[HSE06] Ca2AlGa3B4O14 (space group R3): theoretical electronic band gap = 5.93 eV
[HSEsol+SOC] SrAuBi (11-20) surface (space group P63mc), 7.2 Å thick film (remark: doubtful: the k-points may have missed a band edge, or a crossing of bands): theoretical electronic band gap = 0.38 eV
[HSE06] MgNi (space group P63/mmc), neutral carbon interstitial, Ni-rich case, periodic cell with 36 atoms (remark: doubtful: it includes the strain energy of another functional's geometry): formation energy = 0.91 eV
[LDA] Cr5B2Ge (space group I4/mcm): DOS near EF (about ±0.4 eV) = 1.063 states/eV per atom
[HISS] Nb3WMo2, (010) film, about 8 Å thick ({100} on the underlying tetragonal axes), with Ta for the outermost Mo: DOS near EF (about ±0.2 eV) = 0.706 states/eV per atom
[HSE06] CsAsH2 (space group Cm): volume = 28.2 Å3/atom
[SCAN+rVV10] TiIrGe (space group P-62c), gallium-on-germanium substitution, site fraction 1/12 (remark: doubtful: it includes the strain energy of another functional's geometry): substitution energy E_sub = 0.00 eV
[r2SCAN+rVV10] WCo2Ni (space group I4/mmm): DOS near EF (about ±0.2 eV) = 1.037 states/eV per atom, avg. Fermi velocity vF = 2.415 10⁵ m/s
[HSE06] Ca2YAu3 (010) surface (space group Cmmm), 22.8 Å thick film (remark: doubtful: it includes the strain energy of another functional's geometry): surface formation energy = 0.63 J/m²
[PBEsol] TaP (space group I41md), (100) surface, 9.9 Å film: surface formation energy = 3.07 J/m²
[MACE-MPA-0 (machine-learned potential)] Nb2MoNi (110) surface (space group P4/mmm), 9.1 Å thick film: surface formation energy = 2.07 J/m²
[vdW-DF-cx] ordered HfSnS2.5Se1.5 (space group P3m1), arsenic-on-sulfur substitution (site 4 of 5), site fraction 1/15 (remark: doubtful): theoretical width of the largest electronic gap close to EF = 0.467 eV
[PBEsol] LaRhP (space group I41md): volume = 19.9 Å3/atom
[r2SCAN+D3(BJ)] NbMn2S6 (space group C2/m), 2D sheet, 1L: cleaving energy = 0.38 J/m²
[PBEsol] HfZr2CrN4 (space group I-4m2), neutral Hf vacancy, 32-atom cell, from the pure elements: formation energy = 3.71 eV
[MACE-MPA-0 (machine-learned potential)] WCr4Ga (space group F-43m), copper-on-chromium substitution, site fraction 1/16: substitution energy E_sub = 0.79 eV
[HSE06+D3(BJ)] Cu2Sb2S5 (space group C2/m), sheet, 1 layer (remark: doubtful: it includes the strain energy of another functional's geometry): ΔHf = -0.10 eV/atom
[HSE06] Sc3AlO6 (space group R-3): theoretical width of the largest electronic gap close to EF = 6.310 eV, theoretical energy gap between occupied and unoccupied states = 6.310 eV
[PET-OMAD-S (machine-learned potential)] CaTiIr2Ge (space group I-4m2): Voigt–Reuss–Hill shear modulus = 33.95 GPa, modulus of elasticity (Hill average) = 94.12 GPa, C11 = 151.9 GPa, C12 = 118.2 GPa, C13 = 123.0 GPa, C33 = 240.4 GPa
[r2SCAN] Ag2Cu (space group P4/nmm), Pt substituting for Ag (13-fold site), 1 in 16: unit-cell parameter a = 2.877 Å, length of lattice vector c = 11.05 Å, average bond length at the dopant site (13 nearest neighbors) = 2.819 Å, change in average atomic volume = -0.618 %
[HISS] phi-AgIn2: DOS near EF (about ±0.4 eV) = 0.323 states/eV per atom
[HSE06] Fe6MnCo2 (space group R-3) (remark: doubtful): enthalpy of mixing ΔH_mix from the P-3m1 end members Fe2Co and Fe2Mn = 9.374 meV atom⁻¹
[r2SCAN] Fe5PtPd4 (110) surface (space group P4/mmm), 7.6 Å thick film: electron work function = 4.56 eV
[r2SCAN+rVV10] In5Al2As6Sb (space group Cm), neutral indium antisite on the aluminum site (next to 4 As), 28-atom simulation cell, with respect to the elemental phases (remark: doubtful: it includes the strain energy of another functional's geometry): formation energy = 0.37 eV